First-principles data

r2SCAN+rVV10 gives CuMo6Te6 [No. 12] a Cu–Te nearest-neighbor distance of 2.63 Å, a minimum Mo–Mo interatomic distance of 2.63 Å and a Mo–Te nearest-neighbor distance of 2.80 Å.
r2SCAN+rVV10 predicts that Pr2Rb3Se6Sm [No. 12] has a Sm–Se nearest-neighbor distance of 2.95 Å, a Pr–Se nearest-neighbor distance of 3.00 Å and a Rb–Se nearest-neighbor distance of 3.42 Å.
r²SCAN gives CsMoO6Ta [No. 74] a Mo–O nearest-neighbor distance of 1.90 Å, a Ta–O nearest-neighbor distance of 1.96 Å and a Cs–O nearest-neighbor distance of 3.21 Å.
r²SCAN predicts that Al3Fe2Pd [No. 123] has a Fe–Al nearest-neighbor distance of 2.51 Å and a Pd–Al nearest-neighbor distance of 2.65 Å.
r²SCAN predicts that Ti2FeIn [P4/mmm] has a Ti–Fe nearest-neighbor distance of 2.62 Å and a Ti–In nearest-neighbor distance of 2.95 Å.
r²SCAN predicts that LaPt2Rh3 [No. 191] has a Rh–Pt nearest-neighbor distance of 2.66 Å and a La–Pt nearest-neighbor distance of 3.08 Å.
r²SCAN gives Ta3Ni20B6 [Fm-3m] a Ni–B nearest-neighbor distance of 2.06 Å and a Ta–Ni nearest-neighbor distance of 2.44 Å.
r2SCAN+rVV10 predicts that GeI6Mg2 [No. 162] has a Mg–I nearest-neighbor distance of 2.93 Å and a Ge–I nearest-neighbor distance of 2.99 Å.